Simulation summary

r²SCAN predicts that intermetallic ZrNi4Ru (#216) has a G of 98.5 GPa, a modulus of elasticity in tension of 254 GPa, a Poisson ratio of 0.29, a crystal density of 9.35 g cm⁻³, a modulus of hydrostatic compression of 202 GPa and a universal anisotropy index A^U of 0.05.
r²SCAN gives SrTaO2N (#26) a V/N of 13.2 A^3/atom.
r²SCAN gives intermetallic Zr4Ir3Pd (#6) a reflectance at 450 nm of 51 %, a reflectance at 550 nm of 49 %, a reflectance at 633 nm of 50 % and a reflectance at 650 nm of 50 %.
r²SCAN predicts that yttrium neptunium oxide (Y2NpO6) (#71) has a valence-band effective DOS at 300 K of 6.2e+20 cm^-3, a valence-band separation Ev1 − Ev2 within the VBM spin channel of 0.92 eV and an energy separation between the spin-up and spin-down valence-band maxima of 0.94 eV.
r²SCAN gives SrCuScSeS2 (Cmcm) a density of states effective mass for electrons of 1.1 m₀, an effective density of states in the conduction band at 300 K of 2.7e+19 cm^-3, a splitting between the lowest and second-lowest conduction bands of 0.19 eV, an effective mass of holes of 0.77 m₀, a mdh* of 1.1 m₀ and a valence-band effective DOS at 300 K of 2.8e+19 cm^-3.
r²SCAN predicts that Sr2Au6Si (Fm-3m) has an ε2 at 3 eV excluding the intraband (Drude) term of 6.1 and an ε2 at 5 eV excluding the intraband (Drude) term of 4.1.
r²SCAN predicts that intermetallic NiRu2Ir3 (#12) has a V/N of 13.4 A^3/atom.
r²SCAN gives intermetallic YMg2Pd4Zn (#166) a dNN(Pd–Zn) of 2.55 Å, a dNN(Mg–Pd) of 2.65 Å and a dNN(Y–Pd) of 2.90 Å.
r²SCAN+SOC gives C11H12F3NO2 (#4) a valence-band spin splitting of 0.00 meV and a conduction-band spin splitting Δc of 0.00 meV.
HSE06 predicts that Sr3Cu2O6 (I4/mmm) has a theoretical minimum vertical gap between the valence and conduction bands of 1.11 eV.
r²SCAN+rVV10 predicts that cesium lanthanum neptunium selenide (Cs2LaNpSe4) (#164) has an enthalpy of formation of -1.95 eV per atom.
r²SCAN+rVV10 gives barium osmium chloride (BaOsCl6) (#166) an E_above_hull of 19 meV/atom, an energy of cohesion of 3.88 eV per atom, a crystal density of 4.45 g cm⁻³ and a heat of formation with spin-orbit effects included of -1.532 eV per atom.
r²SCAN+rVV10 gives potassium tin selenide (K3SnSe3) (#14) an average QTAIM atomic volume of K of 22.9 Å^3, an average QTAIM atomic volume of Sn of 23.3 Å^3 and an average QTAIM atomic volume of Se of 45.4 Å^3.
r²SCAN predicts that tin tantalum oxide (SnTa2O6) (#12) has a theoretical minimum vertical gap between the valence and conduction bands of 2.97 eV and a theoretical band gap in the presence of spin-orbit coupling of 2.47 eV.
r²SCAN gives intermetallic Ta3Nb4Sn (#123) a dNN(Ta–Nb) of 2.84 Å and a dNN(Nb–Sn) of 2.93 Å.
r²SCAN+rVV10 gives cesium iron plutonium selenide (CsFePuSe3) (#63) a N(EF) with SOC of 0.34 per eV per atom.